Calculated properties

formula, space group, case, theory, remark, result
bare W(110), -, "reaction MoOF4 → MoF4* + O* at a full inhibitor layer of butanethiol (bound by BuSH → C4H9* + S* + ½ H2; 2.7 per nm²), 1.48 nm² cell", r2SCAN+rVV10, "not checked against measurements; an unconfirmed saddle; the inhibitors move aside, over an unknown barrier", "transition-state energy (relative to the separated reactants) -2.20 eV; activation barrier (from the adsorbed state) 0.67 eV; shift of the transition-state energy by the inhibitor (inhibited less uninhibited surface, each at its best site) 2.07 eV"
Mo(HF)NF₄* dissociation to MoNF₄* + HF* on β-Mo₂N(001) (Mo/N termination), -, -, r2SCAN+rVV10//rev-vdW-DF2, the same calculation in rev-vdW-DF2 missed its lab check; may include the slab's own magnetism, activation barrier from the adsorbed reactant 0.37 eV
4H-carborundum, -, "point defect Clᵢ, lowest-energy state along the hop path", DFT-HSE06, not checked against measurements, "lowest principal value of the elastic dipole (positive if it expands the crystal) (charge +1, Fermi level at the valence band top) 11.5 eV; middle principal value of the elastic dipole (positive if it expands the crystal) (charge +1, Fermi level at the valence band top) 16.5 eV; highest principal value of the elastic dipole (positive if it expands the crystal) (charge +1, Fermi level at the valence band top) 43.2 eV"
Al(C₂H₅)Cl* on Al/Ir-terminated IrAl(110), -, -, rev-vdW-DF2, -, net Bader charge on the adsorbate 0.54 e; work function change on adsorption (one adsorbate per 1.02 nm²) -0.06 eV; highest harmonic wavenumber of the adsorbate 2966 cm-1
amorphous Al₂O₃ with 7.2 F/nm², -, "reaction Al* + F* + HCOOH(g) → Al(HCOO)* + HF(g) at a top Al atom (originally bonded to 2 O and 2 F), A = 1.11 nm² per surface cell", HSE06-D3(BJ)//r2SCAN+rVV10, "not checked against measurements; one patch of a glass that a learned potential made; the surface is metastable, as it has a lower form", reaction energy of the ligand's uptake -0.33 eV
SiO₂/4H-SiC(11̄00), -, C atom (bonded to 4 Si at 1.88 to 1.89 Å; 6.4 Å into the 4H-SiC from the interface) in a stack, DFT-HSE06, one small model of the interface, intrinsic-atomic-orbital (IAO) charge of C (ground state) -1.06 e
gaseous Ni(PF3)2⁺, -, "doublet, cation of: bis(trifluorophosphine)nickel", ωB97X-D3(BJ), -, Hirshfeld charge on the Ni atom 0.27 e; Hirshfeld charge on each trifluorophosphine ligand 0.37 e; Hirshfeld spin population on the Ni atom 0.98; Hirshfeld spin population on each trifluorophosphine ligand 0.01
trisilylamine adsorbed on bare monoclinic HfO2(-111), -, "coverage 0.76 per nm², reacted: split into SiH3 (on O) and Si2NH6 (on Hf), 1 Si-N bond opened", HSE06-D3//r2SCAN+rVV10, not checked against measurements; other products may be lower, reactive adsorption energy from the gas (negative if exothermic) -2.92 eV
single Ta adatom on the Si/Ta-terminated surface of the CuAl₂-type Ta₂Si(101) slab, -, "most stable termination, unreconstructed", PBEsol + transition-state theory with r2SCAN vibrations, the same calculation in r2SCAN missed its lab check on pure metals' adatoms; its lowest form is Ta on Si's site plus Si adatom; this ideal face wouldn't be stable in equilibrium, "log10 of the defect's own diffusion coefficient in cm²/s at 300 °C (along [-1-11]) -13.7; log10 of the surface mass-transport diffusivity δD in cm³/s at 100 °C (along [-1-11], stoichiometric crystal) -33.7; log10 of the surface mass-transport diffusivity δD in cm³/s at 300 °C (along [-1-11], stoichiometric crystal) -25.6; log10 of the surface mass-transport diffusivity δD in cm³/s at 400 °C (along [-1-11], stoichiometric crystal) -23.3"
amorphous Ga₂O₃ (a-Ga₂O₃), -, "Ga atom (neighbours O at 1.93, 1.98, 2.02 and 2.03 Å; nearest metal Ga at 2.72 Å; 1.66 Å from the defect) with the most spin in its sphere at an O vacancy (charge +1; the missing O was bonded to 3 Ga; nearest metals Ga at 1.7 Å, Ga at 1.7 Å, Ga at 2.5 Å, Ga at 3.1 Å and Ga at 3.1 Å)", LAK on r2SCAN geometries, not checked against measurements; a learned potential made the glass; the isotropic part lacks core polarization; this form is never the stable one in HSE06, isotropic ⁶⁹Ga hyperfine coupling 2113 MHz; principal ⁶⁹Ga hyperfine value (smallest in size) 2055 MHz; principal ⁶⁹Ga hyperfine value (middle in size) 2057 MHz; principal ⁶⁹Ga hyperfine value (largest in size) 2228 MHz
IGZO (ZnInGaO₄), #160, "point defect Al_Zn, ordered cell, defect charge +1", DFT-r2SCAN, -, distance from Al to O (the 3 nearest O) 1.81 Å; stretching force constant between Al and O (the 3 nearest O) 10.4 eV/Å²; distance from Al to O (the 4th nearest O) 1.82 Å; stretching force constant between Al and O (the 4th nearest O) 9.5 eV/Å²; distance from Al to O (the 5th nearest O) 2.47 Å; stretching force constant between Al and O (the 5th nearest O) -2.6 eV/Å²
intralayer S interstitial in free-standing monolayer GaS, -, -, rev-vdW-DF2, its spin or shape changed in this method; such values missed their lab check, transition level above valence band (0/-1) 2.70 eV; transition level below conduction band (0/-1) -0.27 eV; transition level relative to the vacuum level (0/-1) -3.75 eV; transition level above valence band (+2/0) -0.47 eV; transition level below conduction band (+2/0) 2.90 eV; transition level relative to the vacuum level (+2/0) -6.92 eV